Computed values

[B2GP-PLYP-D3(BJ)//ωB97X-D3(BJ)] the gas-phase dissociation CoCp(C2Me2)(CO) → CoCp(CO) + MeC≡CMe, C2Me2: 2-butyne (remark: not checked against measurements): BDE(0 K) = 1.86 eV
[r2SCAN on HSE06 geometries] carbon (C) (space group Fd3̄m, cubic), complex of an oxygen substitutional and a magnesium substitutional, charge +1, spin 3/2, about Cs symmetry, nucleus: C with 3 C at 1.49 to 1.50 Å and 1 Mg at 2.35 Å, with the most spin (remark: the ground state is unsure): spin density integrated over the atom's Voronoi cell = 0.648 electrons